{"compound": "B₂N₄Sr₃", "space_group": "No. 19", "method": "r²SCAN shifted to the HSE06 gap", "direct-transition absorption onset at α = 1 × 10⁴ cm⁻¹ [eV]": 4.48, "computed optical absorption onset relative to Eg [eV]": 0.55, "direct-transition absorption onset at α = 10 × 10⁴ cm⁻¹ [eV]": 4.75, "direct absorption coefficient at 589 nm [per μm]": 0.00, "photovoltaic efficiency limit of a 0.5 μm film from direct optical transitions [%]": 0.0}
{"compound": "Ga₂MnPd₉", "space_group": "No. 123", "method": "DFT-r2SCAN", "rigidity modulus [GPa]": 45.0, "Young modulus [GPa]": 124, "negative ratio of transverse to axial strain": 0.38, "theoretical density [g/cm^3]": 10.8, "bulk modulus of elasticity [GPa]": 171, "AU": 2.3}